Simulation summary

When O on C's site with added H near the interface of nitrided SiO2 on the polar faces of 4H-SiC (3.3 Å into the 4H-SiC from interface 1, the Si face, (0001), of 4H-SiC against nitrided SiO2) is calculated with DFT (r2SCAN) (remark: one site in one model; a metastable level in HSE06; the same calculation in HSE06 missed its lab check), the defect level (+3/+2) above E_V of 4H-SiC is 1.11 eV.